Task: estimate the DFT-LDA result for TeS2 in P-3m1 (remark: doubtful: it includes the strain energy of another functional's geometry).
Answer: energy relative to the C2 structure -62.49 meV/atom